Computed values

rev-vdW-DF2 run on the reaction cyclo[CH2CH2CH2CHCH]* → cyclo[CH2CH2CHCHCH]* + H* on Mo(111) (remark: this method missed its lab check) finished: activation barrier relative to the adsorbed reactant = 0.27 eV, apparent activation barrier, referenced to the gas-phase reactant = -1.43 eV